Computed values

At the LDA level, AlGa₃As₂Sb₂ [Pmm2] shows an average volume per atom of 25.0 Å^3/atom.
According to LDA, TlLi₂NaI₄ [Cmmm] has an effective mass of electrons of 0.37 m₀.